At the SCAN level, W2RuCo3 [R-3m] shows a magnetization M of 0.84 μB/atom.